PBEsol, with HSE06's band energies gives RbInSe2 in I4/mcm (carriers: electrons) an acoustic-phonon resistivity share ρ_ac/ρ for electrons (nearest 5%) of 0.0 % and a m*_DOS (electrons, HSE06 bands) of 0.25 m_e.
PBEsol, with HSE06's band energies predicts that KNbS2 in P63/mmc (carriers: electrons) has an acoustic-phonon resistivity share ρ_ac/ρ for electrons (nearest 5%) of 5 % and a m*_DOS (electrons, HSE06 bands) of 2.00 m_e.
PBEsol, with HSE06's band energies predicts that InO2Rb in R-3m (carriers: electrons) has an acoustic-phonon resistivity share ρ_ac/ρ for electrons (nearest 5%) of 0.0 % and a m*_DOS (electrons, HSE06 bands) of 0.30 m_e.